MgSc2Co (110) surface (P4/mmm), 4.4 Å film by PET-OMat-S (machine-learned potential) -> surface formation energy 1.0 J/m^2
BiSF (11-20) surface (P63mc), 8.1 Å film by N12 (remark: doubtful: it includes the strain energy of another functional's geometry) -> surface formation energy 0.3 J/m^2
TiTcCoSn (110) surface (F-43m), 8.7 Å film by MACE-MPA-0 (machine-learned potential) -> surface formation energy 1.9 J/m^2
K3VO4 (I-42m), (100) surface, 11.1 Å film by DFT-r2SCAN -> surface formation energy 0.3 J/m^2
Pd2AgZn6 (P-62m), (10-10) surface, 6.4 Å film by vdW-DF-C09 (remark: doubtful: it includes the strain energy of another functional's geometry) -> surface formation energy 1.8 J/m^2
BeCd2O3 (110) surface (Cmc21), 10.0 Å film by DFT-r2SCAN -> surface formation energy 1.9 J/m^2
Sc2Cu2Bi (101) surface (P4/mbm), 6.7 Å film by DFT (LDA) (remark: doubtful: it includes the strain energy of another functional's geometry) -> surface formation energy 1.5 J/m^2
Ni5CuAl4 (110) surface (P4/mmm), 6.1 Å film by MACE-MPA-0 (machine-learned potential) -> surface formation energy 1.6 J/m^2
Rh2Co (10-10) surface (P-3m1), 6.8 Å film by PET-OMat-S (machine-learned potential) -> surface formation energy 2.3 J/m^2
Sc2Co3Ga (10-10) surface (P63/mmc), 8.6 Å film by HISS (remark: doubtful: it includes the strain energy of another functional's geometry) -> surface formation energy 1.6 J/m^2
Ta4MoC4 (I4/m), (100) surface, 3.5 Å film by DFT-r2SCAN -> surface formation energy 2.9 J/m^2
Y2IrSi (010) surface (Amm2), 10.3 Å film by DFT-r2SCAN -> surface formation energy 1.4 J/m^2
CaTi2N3 (010) surface (Immm), 4.1 Å film by DFT-PBEsol -> surface formation energy 1.4 J/m^2
Au2Cu2Sn (100) surface (P4/mbm), 13.8 Å film by DFT (LDA) (remark: doubtful: it includes the strain energy of another functional's geometry) -> surface formation energy 1.2 J/m^2
IrInO4 (001) surface (P2/c), 7.9 Å film by SCAN+rVV10 (remark: doubtful: it includes the strain energy of another functional's geometry) -> surface formation energy 1.6 J/m^2
Sc5Ir4In (110) surface (P4/mmm), 6.6 Å film by DFT-r2SCAN -> surface formation energy 1.8 J/m^2